Simulation summary

gaseous AsH2(SH), name: (sulfanyl)arsine | ωB97M-V//ωB97X-D3(BJ) | As-centred 4p character of the orbital holding the additional electron in the structurally relaxed anion: 59 % | S-centred 3p character of the orbital holding the additional electron in the structurally relaxed anion: 35 % | rms radius of the added electron's orbital at the anion equilibrium geometry: 2.4 Å
gaseous As(CF3), name: (trifluoromethyl)arsenic | ωB97M-V//ωB97X-D3(BJ) | As-centred 4p character of the orbital holding the additional electron in the structurally relaxed anion: 93 % | rms radius of the added electron's orbital at the anion equilibrium geometry: 1.8 Å
gaseous AsEt2, name: diethylarsenic | ωB97M-V//ωB97X-D3(BJ) | As-centred 4p character of the orbital holding the additional electron in the structurally relaxed anion: 91 % | rms radius of the added electron's orbital at the anion equilibrium geometry: 1.9 Å
gaseous AsI, name: arsenic monoiodide | ωB97M-V//ωB97X-D3(BJ) | As-centred 4p character of the orbital holding the additional electron in the structurally relaxed anion: 91 % | I-centred 5p character of the orbital holding the additional electron in the structurally relaxed anion: 7 % | rms radius of the added electron's orbital at the anion equilibrium geometry: 1.9 Å